compound & space group & system & functional & work function [eV] \\
\hline
tetragonal Mn₃Ge (101) & #139 & half a layer of Mn termination above Mn and Ge & r2SCAN & 4.11 \\